Calculations on H2 adsorbed on Rh(111) precovered with 9.9 O per nm² (1.01 nm² cell) with rev-vdW-DF2 (remark: this method missed its lab check on clean surfaces; the search may have missed a lower arrangement of the layer) yield an E_ad (negative = bound) of -0.07 eV. Calculations on PCl3 on trimethylsilylated α-cristobalite SiO2(101) (2.4 OSiMe3 and 2.4 OH per nm²) (undissociated, 0.61 molecules/nm²) with r2SCAN+rVV10 (remark: not checked against measurements; distant slab atoms move, so it may depend on the cell's size; one of several forms of this termination) yield an energy of adsorption, negative when adsorption is favorable of -0.40 eV. With RPBE//rev-vdW-DF2, we obtain for CO adsorbed on Si-terminated MnP-type RhSi(011) (axes b < a < c) (remark: the same calculation in rev-vdW-DF2 missed its lab check) an E_ad (negative = bound) of -0.81 eV and a formation energy taking CH4(g), H2O(g) and H2(g) as reference states of 1.91 eV. With r2SCAN+rVV10 in VASP, we obtain for iPrOH adsorbed on β-Si3N4(0001) with 6.0 NH2 and 6.0 NH per nm² (undissociated, 0.67 molecules/nm²) (remark: not checked against measurements) an energy of adsorption, negative when adsorption is favorable of -0.61 eV. Calculations on Al/Co-terminated CoAl(110) with adsorbed CH3C(CH2)OH with RPBE//rev-vdW-DF2 (remark: the same calculation in rev-vdW-DF2 missed its lab check) yield an E_ad (negative = bound) of -0.39 eV and a formation energy taking CH4(g), H2O(g) and H2(g) as reference states of 3.33 eV. With r2SCAN+rVV10, we obtain for SiH2 adsorbed on bare anatase TiO2(101) (coverage 0.86 per nm², intact) (remark: not checked against measurements; the gap nearly closes, so it's sensitive to the cell and method) an energy of adsorption, negative when adsorption is favorable of -4.07 eV. With vdW-DF2, we obtain for SiCl2/NiAl(110), clean surface (undissociated, 1.08 molecules/nm²) (remark: the same calculation in r2SCAN+rVV10 missed its lab check) an energy of adsorption, negative when adsorption is favorable of -1.32 eV. Calculations on C2H5SH* on an otherwise adsorbate-free Co(0001) facet (undissociated, 1.19 molecules/nm²) with rev-vdW-DF2 (remark: the same calculation in r2SCAN+rVV10 missed its lab check; at best metastable, as a reacted form is lower in r2SCAN+rVV10) yield an energy of adsorption, negative when adsorption is favorable of -1.29 eV. With HSE06-D3//r2SCAN+rVV10, we obtain for SiF4/Si(100)-(2×1)-Cl (one Cl bonded to each dimer atom) (undissociated, 0.85 molecules/nm²) (remark: not checked against measurements) an energy of adsorption, negative when adsorption is favorable of -0.18 eV. Calculations on MeCHO adsorbed on bare Mo(110) (undissociated, 0.89 molecules/nm²) with vdW-DF2 (remark: the same calculation in r2SCAN+rVV10 missed its lab check) yield an energy of adsorption, negative when adsorption is favorable of -1.38 eV. With rev-vdW-DF2, we obtain for Ru(chd)(CO)3 adsorbed on Ru(10-11) (chd: 1,3-cyclohexadiene) (remark: this method missed its lab check; some starts fell apart, so it may be short-lived) an E_ad (negative = bound) of -4.48 eV and an E_form using solid Ru and CH4, H2O and H2 gases as references of 7.53 eV. With RPBE, we obtain for SiH3(ads) on clean Ir(111) (undissociated, 0.98 molecules/nm²) (remark: the same calculation in r2SCAN+rVV10 missed its lab check; at best metastable, as a reacted form is lower in r2SCAN+rVV10) an energy of adsorption, negative when adsorption is favorable of -2.20 eV.